Computed values

r2SCAN+rVV10 gives the reaction Ga(C2H5)2* + F* → Ga vacancy + GaF(C2H5)2(g) at a top Ga atom (originally bonded to 5 F) on 5-fold site on the GaF3(01-12) surface (in-plane supercell area: 2.01 nm2) (remark: not checked against measurements; a state may be metastable) an energy cost of releasing the etch product from the surface into the gas phase of 2.79 eV.

HSE06-D3(BJ)//r2SCAN+rVV10 gives the reaction SnBr2* + 2 F* → Sn vacancy + SnF2Br2(g) at a top Sn atom (originally bonded to 6 F) on SnF4(001) (1.65 nm² cell) (remark: not checked against measurements; a state may be metastable) an energy cost of releasing the etch product from the surface into the gas phase of 2.92 eV.

HSE06-D3(BJ)//r2SCAN+rVV10 gives the reaction Zr(tfac)* + 3 F* → Zr vacancy + ZrF3(tfac)(g) (tfac = trifluoroacetylacetonate) at a top Zr atom (originally bonded to 6 F; already out on the surface, 6.4 Å from its lattice site) on fluorinated monoclinic ZrO2(-111), with 18.0 F per nm² (in a rebuilt form of the surface, 1.33 nm² cell) (remark: not checked against measurements; the surface has many rebuilt forms, and lower ones may exist; the surface is metastable, as it has a lower form) an energy cost of releasing the etch product from the surface into the gas phase of 3.34 eV.

rev-vdW-DF2//r2SCAN+rVV10 predicts that the reaction Sc(HCOO)3* → Sc vacancy + Sc(HCOO)3(g) at a top Sc atom (originally bonded to 6 F) on ScF3(100) surface at a six-coordinate site (in-plane supercell area: 1.62 nm2) (remark: not checked against measurements; a state may be metastable; includes a rearrangement of the surface; the vacancy's form may be peculiar to r2SCAN+rVV10) has an energy cost of releasing the etch product from the surface into the gas phase of 4.59 eV.